First-principles data

r2SCAN+rVV10 predicts that AlMe3 on the 2×1-reconstructed Si(100) surface, Br-terminated with one Br on each dimer atom (molecular adsorption, coverage 0.85 nm⁻²) (remark: not checked against measurements; counts from the monomer, though the vapour can be largely dimers; at best metastable, as a reacted form is lower in r2SCAN+rVV10) has an E_ad (negative values indicate attraction to the surface) of -0.44 eV.